First-principles data

formula	symmetry	case	method	result
orthorhombic ZnSiN2	Pna21	Sn substituting for Zn, 1 in 8	HSE06 hybrid DFT	lattice parameter a 5.257 Å; unit-cell parameter b 6.398 Å; unit cell dimension c 5.076 Å; average nearest-neighbor distance at the 4-coordinate dopant site 2.326 Å; relative variation of the volume per atom 3.634 %
ZrVPt6	P4/mmm	-	r2SCAN meta-GGA	lattice parameter a 3.967 Å; unit cell dimension c 7.927 Å
tetragonal Pd₄RhFe₄	I4/mmm, no. 139	-	r2SCAN meta-GGA	lattice parameter a 7.863 Å; unit cell dimension c 4.029 Å
orthorhombic ordered Mg₀.₅Zn₀.₅O	Pmc2₁, no. 26	substitutional F on the O site (F_O) (next to 3 Mg and 1 Zn), on 1 of 16 sublattice sites	r2SCAN meta-GGA	lattice parameter a 3.278 Å; unit-cell parameter b 11.33 Å; unit cell dimension c 5.203 Å; average nearest-neighbor distance at the 4-coordinate dopant site 2.168 Å; relative variation of the volume per atom 2.242 %
orthorhombic NiPt₄RuGe₄	Amm2, no. 38	-	r2SCAN meta-GGA	lattice parameter a 7.400 Å; unit-cell parameter b 3.399 Å; unit cell dimension c 12.28 Å
orthorhombic CaSiN₂ (calcium silicon nitride)	Pna2₁, no. 33	substitutional S on the N site (S_N) (site 2 of 2), on 1 of 16 sublattice sites	r2SCAN meta-GGA	lattice parameter a 5.509 Å; unit-cell parameter b 7.194 Å; unit cell dimension c 5.257 Å; average nearest-neighbor distance at the 2-coordinate dopant site 2.229 Å; relative variation of the volume per atom 5.087 %
monoclinic Pb₂HgBr₄	C2/m, no. 12	-	r2SCAN meta-GGA	lattice parameter a 16.51 Å; unit-cell parameter b 4.453 Å; unit cell dimension c 8.155 Å; crystallographic density Dx 5.702 g cm⁻³; mean nearest-neighbor separation 3.031 Å; lattice parameter β (conventional cell) 114.8 degrees
triclinic Zr₃Y₄O₁₂	P1̄, no. 2	substitutional S on the O site (S_O) (site 1 of 6), on 1 of 24 sublattice sites	HSE06 hybrid DFT	lattice parameter a 6.285 Å; unit-cell parameter b 6.464 Å; unit cell dimension c 6.562 Å; average nearest-neighbor distance at the 3-coordinate dopant site 2.557 Å; relative variation of the volume per atom 2.351 %
ordered Cd₀.₅Hg₀.₅Te	-	two-dimensional structure	r2SCAN meta-GGA	lattice parameter a 6.425 Å; thickness between the outermost atoms 3.783 Å
cubic ordered Hf₀.₅Zr₀.₅Ta₂	F4̄3m, no. 216	substitutional vanadium on the Hf site, on 1 of 4 sublattice sites	r2SCAN meta-GGA	lattice parameter a 7.829 Å; average nearest-neighbor distance at the 16-coordinate dopant site 3.310 Å; relative variation of the volume per atom -0.209 %
monoclinic ReMo₃TaS₁₀	Cm, no. 8	-	r2SCAN+D3(BJ)	lattice parameter a 12.45 Å; unit-cell parameter b 3.192 Å; unit cell dimension c 14.22 Å; crystallographic density Dx 5.992 g cm⁻³; mean nearest-neighbor separation 2.398 Å; lattice parameter β (conventional cell) 106.9 degrees
Ba3CaTe4	P2/c	-	r2SCAN meta-GGA	lattice parameter a 8.458 Å; unit-cell parameter b 9.776 Å; unit cell dimension c 8.450 Å
monoclinic Al₇Au₂Sr₃	C2/m, no. 12	substitutional Hg on the Al site (Hg_Al) (7-fold site), on 1 of 21 sublattice sites	r2SCAN meta-GGA	lattice parameter a 10.09 Å; unit-cell parameter b 5.779 Å; unit cell dimension c 9.616 Å; average nearest-neighbor distance at the 7-coordinate dopant site 2.941 Å; relative variation of the volume per atom 0.637 %
hexagonal Al₂InP₂As	P6₃mc, no. 186	substitutional Ge on the As site (Ge_As), on 1 of 8 sublattice sites	r2SCAN meta-GGA	lattice parameter a 3.990 Å; unit cell dimension c 19.97 Å; average nearest-neighbor distance at the 4-coordinate dopant site 2.530 Å; relative variation of the volume per atom -0.074 %
monoclinic IrLaSr	P2₁/m, no. 11	substitutional Au on the Ir site (Au_Ir), on 1 of 8 sublattice sites	r2SCAN meta-GGA	lattice parameter a 5.636 Å; unit-cell parameter b 4.667 Å; unit cell dimension c 7.765 Å; average nearest-neighbor distance at the 7-coordinate dopant site 3.170 Å; relative variation of the volume per atom 2.344 %
rhombohedral Cr₄LaSe₈	R3̄m, no. 166	substitutional Mn on the Cr site (Mn_Cr) (site 2 of 2), on 1 of 8 sublattice sites	DFT (PBEsol)	lattice parameter a 7.234 Å; unit cell dimension c 20.17 Å; average nearest-neighbor distance at the 6-coordinate dopant site 2.487 Å; relative variation of the volume per atom 0.375 %
monoclinic W₃NbS₄Te₄	Pm, no. 6	substitutional Fe on the W site (Fe_W) (next to 1 S), on 1 of 6 sublattice sites	r2SCAN+rVV10	lattice parameter a 5.900 Å; unit-cell parameter b 3.376 Å; unit cell dimension c 13.44 Å; mean shortest interatomic distance from the doping site 2.273 Å; relative variation of the volume per atom -0.731 %
monoclinic Ti₃Nb₂C₅	C2/m, no. 12	-	r2SCAN meta-GGA	lattice parameter a 10.31 Å; unit-cell parameter b 3.110 Å; unit cell dimension c 7.610 Å; crystallographic density Dx 6.096 g cm⁻³; mean nearest-neighbor separation 2.160 Å; lattice parameter β (conventional cell) 119.6 degrees
triclinic Sn₃Se₂S₄	P1̄, no. 2	-	r2SCAN+D3(BJ)	lattice parameter a 6.431 Å; unit-cell parameter b 6.431 Å; unit cell dimension c 7.093 Å; crystallographic density Dx 4.909 g cm⁻³; mean nearest-neighbor separation 2.594 Å; average layer spacing d_avg 6.066 Å
Zr4Ti3N7	P-1	Mo substituting for Ti (site 2 of 2), 1 in 6	r2SCAN meta-GGA	lattice parameter a 3.153 Å; unit-cell parameter b 7.059 Å; unit cell dimension c 7.685 Å; average nearest-neighbor distance at the 6-coordinate dopant site 2.246 Å; relative variation of the volume per atom 0.281 %
tetragonal In₂K₃Br₅	I4/mmm, no. 139	-	HSE06 hybrid DFT	lattice parameter a 4.721 Å; unit cell dimension c 33.38 Å; crystallographic density Dx 3.332 g cm⁻³; mean nearest-neighbor separation 3.332 Å; smallest interatomic separation 3.326 Å
Sc2Zr2BiAs	I4mm	-	r2SCAN meta-GGA	lattice parameter a 4.094 Å; unit cell dimension c 15.79 Å
cubic IrCrTi₂	Fm3̄m, no. 225	-	r2SCAN meta-GGA	lattice parameter a 6.134 Å; crystallographic density Dx 9.784 g cm⁻³; mean nearest-neighbor separation 2.656 Å; smallest interatomic separation 2.656 Å
tetragonal Ba₄P₂S	I4₁/amd, no. 141	-	r2SCAN meta-GGA	lattice parameter a 9.446 Å; unit cell dimension c 13.32 Å
LaAlGe	P63/mmc	-	r2SCAN meta-GGA	lattice parameter a 4.286 Å; unit cell dimension c 17.86 Å
tetragonal InPd₂Zr₃	P4/mmm, no. 123	-	r2SCAN meta-GGA	lattice parameter a 3.191 Å; unit cell dimension c 11.60 Å; crystallographic density Dx 8.452 g cm⁻³; mean nearest-neighbor separation 2.923 Å; smallest interatomic separation 2.828 Å
triclinic Zn₁₁AuSr	P1̄, no. 2	-	r2SCAN meta-GGA	lattice parameter a 5.151 Å; unit-cell parameter b 6.872 Å; unit cell dimension c 6.932 Å
rhombohedral LuLa₃O₆	R3̄, no. 148	substitutional Se on the O site (Se_O) (site 1 of 2), on 1 of 24 sublattice sites	HSE06 hybrid DFT	lattice parameter a 10.10 Å; unit cell dimension c 11.86 Å; average nearest-neighbor distance at the 4-coordinate dopant site 2.923 Å; relative variation of the volume per atom 1.388 %
orthorhombic Mo₃CAs	Cmcm, no. 63	-	r2SCAN meta-GGA	lattice parameter a 3.133 Å; unit-cell parameter b 10.94 Å; unit cell dimension c 7.964 Å; crystallographic density Dx 9.124 g cm⁻³; mean nearest-neighbor separation 2.192 Å; average nearest-neighbor distance around As (CN = 8) 2.671 Å
orthorhombic Ni₃Co₄Pt	Pmm2, no. 25	-	r2SCAN meta-GGA	lattice parameter a 2.526 Å; unit-cell parameter b 3.568 Å; unit cell dimension c 10.08 Å; crystallographic density Dx 11.09 g cm⁻³; mean nearest-neighbor separation 2.429 Å; average nearest-neighbor distance around Co (CN = 12) 2.528 Å
Sr3SbO6	R-3	-	r2SCAN meta-GGA	lattice parameter a 6.101 Å; unit cell dimension c 14.38 Å
orthorhombic BeGePAs	I2₁2₁2₁, no. 24	substitutional Si on the P site (Si_P), on 1 of 16 sublattice sites	r2SCAN meta-GGA	lattice parameter a 5.282 Å; unit-cell parameter b 5.308 Å; unit cell dimension c 10.63 Å; average nearest-neighbor distance at the 4-coordinate dopant site 2.302 Å; relative variation of the volume per atom 0.207 %